{"formula": "CdSiPSb", "sg": "#24", "xc": "DFT-LDA", "cell volume per atom [Å³/atom]": 24.5}
{"formula": "CaCd2Al2Se6", "sg": "#1", "xc": "WC", "cell volume per atom [Å³/atom]": 28.0}
{"formula": "BiSbOS2", "sg": "#46", "xc": "GGA-PBEsol", "cell volume per atom [Å³/atom]": 20.7}
{"formula": "Mn2IrB2", "sg": "#65", "xc": "HSE", "cell volume per atom [Å³/atom]": 10.6}